Computed values

When an O atom (bonded to 1 Ga and 2 Zn; 3.82 Å from the defect) at interstitial H (charge +1; as a hydroxyl; nearest metals Ga at 2.3 Å, In at 2.7 Å, In at 2.8 Å, Ga at 2.8 Å and In at 3.0 Å) in InGaZnO4 with an amorphous structure is calculated with r²SCAN (remark: such values missed their lab check; a learned potential made the glass), the C_Q (e²qQ/h) of ¹⁷O is 4.78 MHz and the asymmetry parameter η of the electric field gradient tensor is 0.63.